Computed values

| crystal | symmetry | case | method | result |
|---|---|---|---|---|
| MgZn4S5 | R3m | -1.5% biaxial strain in the (0001) plane | PBE | a-axis lattice constant 3.824 angstrom; unit-cell edge length c 48.11 angstrom; mass per unit volume 3.647 g cm⁻³; mean nearest-neighbour distance 2.355 angstrom; minimum first-shell coordination distance d_min of S 2.349 angstrom; longest S–X distance (X = first-shell neighbor) 2.469 angstrom |
| rhombohedral C2 Nb1 Zr1 | R-3m | -1.5% [0001] uniaxial strain | PBE | a-axis lattice constant 3.247 angstrom; unit-cell edge length c 15.68 angstrom; mass per unit volume 7.243 g cm⁻³; mean nearest-neighbour distance 2.269 angstrom; minimum first-shell coordination distance d_min of C 2.252 angstrom; longest C–X distance (X = first-shell neighbor) 2.320 angstrom |